Calculated properties

Crystal & Symmetry & Case & Functional & Remark & Formation energy [eV] \\
\hline
In$_{6}$AlAs$_{4}$Sb$_{3}$ & R3m, no. 160 & neutral arsenic vacancy (site 1 of 4), pure-element reservoirs, 42-atom supercell & DFT-r2SCAN & doubtful & 2.56 \\
Hf$_{5}$C$_{3}$Sn$_{2}$ & P-1, no. 2 & neutral carbon vacancy (site 1 of 2), pure-element reservoirs, 30-atom supercell & DFT-PBEsol & - & 3.35 \\
Mg$_{3}$Ag$_{4}$Al & R-3m, no. 166 & neutral aluminum on the silver site (next to 6 Ag, 1 Al and 7 Mg), pure-element reservoirs, 32-atom supercell & DFT-PBEsol & - & 0.81 \\
ScRhNi$_{2}$B & P4/mmm, no. 123 & neutral oxygen interstitial, pure-element reservoirs, 30-atom supercell & DFT-r2SCAN & - & -2.98 \\
SnNb2MoS8 & P3m1 & neutral S vacancy (site 1 of 8), 36-atom cell, from the pure elements & DFT-HSE06 & doubtful: it includes the strain energy of another functional's geometry & 2.18 \\
Nb$_{3}$V$_{2}$C$_{2}$N$_{3}$ & P3m1, no. 156 & neutral nitrogen vacancy (next to 3 Nb and 3 V), pure-element reservoirs, 40-atom supercell & DFT-HSE06 & doubtful: it includes the strain energy of another functional's geometry & 3.19 \\
MgPd$_{4}$Sb & C2/m, no. 12 & neutral antimony on the palladium site (next to 2 Mg, 7 Pd and 3 Sb), pure-element reservoirs, 36-atom supercell & PET-OMat-S (machine-learned potential) & - & 0.52 \\
Y2Ir4CuP3 & P-4m2 & neutral Cu vacancy, 40-atom cell, from the pure elements & DFT-HSE06 & doubtful: it includes the strain energy of another functional's geometry & -0.47 \\
PtGe$_{2}$ (platinum digermanide) & P-1, no. 2 & neutral platinum on the germanium site (site 1 of 2), 36-atom supercell, Ge-rich conditions & DFT-HSE06 & doubtful: it includes the strain energy of another functional's geometry & 1.78 \\
ordered Ta$_{0.4375}$Nb$_{0.5625}$ & Pm-3m, no. 221 & neutral tantalum vacancy (site 2 of 3), 32-atom supercell, Nb-rich conditions & DFT-HSE06 & doubtful: it includes the strain energy of another functional's geometry & 2.33 \\
MgZn3S2Te2 & Pm & neutral Te vacancy (next to 1 Mg and 3 Zn), 32-atom cell, from the pure elements & r²SCAN+D3(BJ)-ATM & - & 2.76 \\
ordered PtSe$_{1.6}$Te$_{0.4}$ & P3m1, no. 156 & neutral selenium vacancy (site 8 of 8), pure-element reservoirs, 45-atom supercell & PET-MAD-S 1.6 (machine-learned potential) & doubtful: it includes the strain energy of another functional's geometry & 1.84 \\
La$_{3}$CuO$_{6}$ & Cmc2$_{1}$, no. 36 & neutral oxygen vacancy (site 4 of 4), pure-element reservoirs, 40-atom supercell & DFT-PBEsol & - & 1.79 \\
Y$_{4}$RuNi$_{3}$ & P4/mmm, no. 123 & neutral ruthenium on the nickel site (site 1 of 2), pure-element reservoirs, 32-atom supercell & DFT-r2SCAN & - & -0.08 \\
USbTe & P4/nmm, no. 129 & neutral antimony on the tellurium site, pure-element reservoirs, 24-atom supercell & BEEF-vdW & - & 1.13 \\
Ca$_{2}$Cu$_{4}$GaSi$_{3}$ & P-4m2, no. 115 & neutral calcium vacancy, pure-element reservoirs, 30-atom supercell & r²SCAN+SOC & - & 3.80 \\